Computed values

crystal	space group	system	method	shortest Mg–Ga separation, defect charge +2 [Å]
GaAlSb2	P-4m2	interstitial Mg, an ordered alloy	DD-RSH-CAM	2.79